Computed values

compound & space group & case & method & remark & calculated band gap [eV] & experiment \\
\hline
Mg3Zn2O5 & R-3m & at 4 GPa & DFT-HSE06 & - & 4.89 & - \\
ScZr3Sn2 & P-4m2 & - & AM05 & - & 0.00 & - \\
Pb3Ge2S3Se2 & R3m & - & DFT-r2SCAN & doubtful: the cells may differ in a second way, such as a distortion that only some of them made, so their differences needn't come from the stated change & 0.72 & - \\
B3 BeSe & - & +1% biaxial strain in the (001) plane & DSH+SOC & - & 3.72 & unstrained BeSe (adamantine, F-43m): band gap 4.3 eV (300 K) \\
Ru4RhPt & P-6m2 & - & DFT-HSE06 & - & 0.00 & - \\
SrH2SnO2BrCl & Cm & - & evGW0@r2SCAN & - & 4.80 & - \\
Ga4Te3Se3 & P1 & at 2 GPa & DFT-HSE06 & - & 2.00 & - \\
Mg7Se3Te4 & R3m & - & vdW-DF-cx & - & 1.92 & - \\
Sn7Ge & Cm & at 4 GPa & DFT-HSE06 & - & 0.00 & - \\
zinc-blende ZnSe & F-43m & -0.5% uniaxial strain along [110] & DFT-HSE06 & - & 2.42 & unstrained ZnSe (F-43m): band gap 2.8 eV (bulk) \\
La4CuAu2Ge & Pmm2 & - & TM & - & 0.00 & - \\
Ca2VAsO7 & Cm & +1% uniaxial strain along [100] & DFT-PBEsol & - & 3.58 & - \\
FeB-type HfSi & Pnma & +1% biaxial strain in the (100) plane & HSE12s & - & 0.00 & - \\
Na3Sr3P2Sb & P-62m & - & GW (G0W0@HSE06) & - & 1.95 & - \\
Hg5SSeTe3 & R3m & +2% uniaxial strain along [0001], other dimensions held & DFT-PBEsol & - & 0.00 & - \\
Sn5GeSi3C & Cm & at 1.5 GPa & DFT-HSE06 & - & 0.00 & - \\